Computed values

compound	space group	functional	result
RbCe2Se6	Immm	r2SCAN+rVV10	number of electrons in occupied 4p states per Rb atom 6.0; centroid of the occupied Rb 4p PDOS (EF = 0) -11.25 eV; number of electrons in occupied 5d states per Ce atom 2.0; number of electrons in occupied 4f states per Ce atom 1.0; centroid of the occupied Ce 4f PDOS (EF = 0) -0.82 eV; number of electrons in occupied 4p states per Se atom 4.4
C14H15NO5	P-1, No. 2	r2SCAN+rVV10	number of electrons in occupied 2p states per C atom 2.7; barycentre of the filled part of the C 2p band referenced to the valence band edge Ev -5.24 eV; number of electrons in occupied 1s states per H atom 0.7; barycentre of the filled part of the H 1s band referenced to the valence band edge Ev -5.54 eV; number of electrons in occupied 2p states per O atom 4.4; barycentre of the filled part of the O 2p band referenced to the valence band edge Ev -4.28 eV